Q: What does HSE06 give for the N_O-Cu_Zn associate in zincite (ZnO) (charge -1, spin 1/2, about C3v symmetry, nucleus: Zn with 4 O at 1.95 to 1.99 Å, 3.22 Å from the atom with the most spin, mean of 6 alike)?
A: The zinc-67 nuclear quadrupole coupling constant (NQCC) is -5.29 MHz, the quadrupolar asymmetry parameter ηQ is 0.38 and the local spin population from Voronoi analysis is -0.001 electrons.